Calculated properties

With r2SCAN, we obtain for the Ca-Cu-Au compound Ca2Cu9Au (space group Imm2, orthorhombic) a density of 7.67 g/cm³, an energy of cohesion of 3.72 eV atom⁻¹ and a D(E_F) of 0.344 per eV per atom.

With r2SCAN+rVV10, we obtain for Tl2PdAs4Se6S2 (space group P-1, triclinic) a density of 5.73 g/cm³ and an energy above the lowest-energy combination of other phases of 25 meV atom⁻¹.

With r2SCAN, we obtain for the Ta-Pt-Ga compound TaPtGa (space group P6_3/mmc, hexagonal) a density of 15.69 g/cm³, an energy above the lowest-energy combination of other phases of 131 meV atom⁻¹, an energy of cohesion of 6.05 eV atom⁻¹ and a D(E_F) of 0.62 per eV per atom.

With r2SCAN, we obtain for lithium aluminum germanide (LiAlGe) (space group F-43m, cubic) a density of 3.33 g/cm³, an energy above the lowest-energy combination of other phases of -155 meV atom⁻¹ and an energy of cohesion of 3.38 eV atom⁻¹.

Calculations on the Sc-Rh-Ir compound Sc4Rh3Ir (space group Im-3m, cubic) with r2SCAN yield a density of 8.54 g/cm³, an energy above the lowest-energy combination of other phases of 2 meV atom⁻¹, an energy of cohesion of 6.04 eV atom⁻¹ and a D(E_F) of 0.26 per eV per atom.

With r2SCAN, we obtain for CaAlO(BO3) (space group P6_3, hexagonal) a density of 2.13 g/cm³ and an energy of cohesion of 6.36 eV atom⁻¹.

Calculations on RbTaVO5F (space group Cc, monoclinic) (nonmagnetic calculation) with r2SCAN yield a density of 4.97 g/cm³ and an energy of cohesion of 6.00 eV atom⁻¹.

With r2SCAN, we obtain for titanium oxide (Ti3O) (space group R-3c, rhombohedral) a density of 4.88 g/cm³, an energy above the lowest-energy combination of other phases of 15 meV atom⁻¹, an energy of cohesion of 5.74 eV atom⁻¹ and a D(E_F) of 0.43 per eV per atom.